Simulation summary

When the reaction O-Hf(NEtMe)3* + MeOH → O-Hf(NEtMe)2(OMe)* + HNEtMe (co-reactant's ligand exchange; following O-H* + Hf(NEtMe)4 → O-Hf(NEtMe)3* + HNEtMe; the grafted Hf is bonded to one O and one OH of the surface) on α-cristobalite SiO$_{2}$(101) with single silanols (one OH per surface Si) at 4.9 per nm² (1.63 nm² surface cell) is calculated with r2SCAN+rVV10, the zero-point energy correction to the activation energy from the adsorbed state is -0.11 eV, the zero-point vibrational energy (ZPVE) correction to the TS energy, relative to the separated reactants is -0.07 eV, the zero-point vibrational contribution to ΔE$_{ads}$ in the pre-reaction state is 0.03 eV and the ΔZPE of reaction (separated reactants → separated products) is 0.04 eV.

When the etch step (*Si)Si(OH)3 + HF(g) → *SiH + SiF(OH)3(g) (HF breaking the last Si-Si back bond) on Si(111), with one H on each top Si atom (1.15 nm² cell) is calculated with r2SCAN+rVV10, the ZPE correction to the activation energy from the adsorbed state is -0.11 eV, the zero-point vibrational energy (ZPVE) contribution to the transition state energy relative to isolated reactants is -0.01 eV, the vibrational zero-point correction to ΔE$_{ads}$ of the unreacted molecule is 0.1 eV and the ΔZPE of reaction (isolated reactants to isolated products) is 0.00 eV.

We ran r2SCAN+rVV10 on the reaction Ge2H6(g) + H* → GeH3* + GeH4(g) (exchange with a surface group; the molecule's Ge atom gives one of its own H atoms to the leaving group, and takes the surface's) at a surface Si atom on Si$_{0.5}$Ge$_{0.5}$(001) 2×1, H-covered, strained to Si, −2.0% (2.36 nm² surface cell) (remark: one random arrangement of the alloy) and found that its zero-point energy correction to the activation energy from the adsorbed state is -0.08 eV, its zero-point vibrational energy (ZPVE) correction to the TS energy, relative to the separated reactants is -0.05 eV, its zero-point vibrational contribution to ΔE$_{ads}$ in the pre-reaction state is 0.03 eV and its ΔZPE of reaction (separated reactants → separated products) is -0.02 eV.

When the reaction Cl* + H* → HCl(g) (recombinative desorption) at the two atoms of one dimer (Si-Cl and Si-H) on Si(001)-(2×1) with spectator H adatoms and a single C atom in the closest equivalent top-layer site without a direct bond to the reaction site (2.36 nm² surface cell) is calculated with r2SCAN+rVV10 (remark: the saddle may be that of another motion), the zero-point vibrational energy correction to the barrier height is -0.06 eV.